Computed values

r2SCAN on PBEsol geometries predicts that chlorine atoms randomly occupying aluminum lattice sites in copper dialuminide (space group I4/mcm) (6.2 per 100 lattice sites, or 9% of the Al sites) (remark: the lattice partly rebuilt itself on relaxing) has an approximate relative contribution of copper to the PDOS at EF of 55 %, an approximate relative contribution of aluminum to the PDOS at EF of 41 % and an approximate relative contribution of chlorine to the PDOS at EF of 5 %.
r2SCAN on PBEsol geometries gives palladium atoms randomly occupying titanium lattice sites in titanium disilicide (space group Fddd) (2.9 per 100 lattice sites, or 9% of the Ti sites) an approximate relative contribution of titanium to the PDOS at EF of 75 %, an approximate relative contribution of silicon to the PDOS at EF of 19 % and an approximate relative contribution of palladium to the PDOS at EF of 5 %.
r2SCAN on PBEsol geometries gives gallium atoms randomly occupying copper lattice sites in copper (space group Fm-3m) (2.9 per 100 lattice sites) an approximate relative contribution of copper to the PDOS at EF of 97 % and an approximate relative contribution of gallium to the PDOS at EF of 3 %.
r2SCAN on PBEsol geometries predicts that arsenic atoms randomly occupying iridium lattice sites in iridium (space group Fm-3m) (12.0 per 100 lattice sites) has an approximate relative contribution of iridium to the PDOS at EF of 97 % and an approximate relative contribution of arsenic to the PDOS at EF of 3 %.
PBEsol predicts that a-Co35Ta65 (melt-quenched, begun with parallel moments) (remark: a learned potential made the glass) has an approximate fraction of the projected DOS at the Fermi energy on Co atoms of 40 % and an approximate fraction of the projected DOS at the Fermi energy on Ta atoms of 60 %.
r2SCAN on PBEsol geometries predicts that fluorine atoms randomly occupying ruthenium lattice sites in Ru2Al3 (space group I4/mmm) (6.0 per 100 lattice sites, or 15% of the Ru sites) (remark: many defects may have changed form on relaxing; not fully relaxed) has an approximate relative contribution of aluminum to the PDOS at EF of 11 %, an approximate relative contribution of ruthenium to the PDOS at EF of 88 % and an approximate relative contribution of fluorine to the PDOS at EF of 1 %.
r2SCAN on PBEsol geometries gives titanium atoms randomly occupying tungsten lattice sites in wolfram (space group Im-3m) (3.0 per 100 lattice sites) an approximate relative contribution of tungsten to the PDOS at EF of 97 % and an approximate relative contribution of titanium to the PDOS at EF of 3 %.
r2SCAN on PBEsol geometries predicts that hafnium atoms randomly occupying ruthenium lattice sites in elemental ruthenium (space group P6_3/mmc) (3.1 per 100 lattice sites) has an approximate relative contribution of ruthenium to the PDOS at EF of 98 % and an approximate relative contribution of hafnium to the PDOS at EF of 2 %.
r2SCAN on PBEsol geometries predicts that fluorine atoms randomly occupying molybdenum lattice sites in molybdenum (space group Im-3m) (12.0 per 100 lattice sites) (remark: the lattice partly rebuilt itself on relaxing) has an approximate relative contribution of molybdenum to the PDOS at EF of 98 % and an approximate relative contribution of fluorine to the PDOS at EF of 2 %.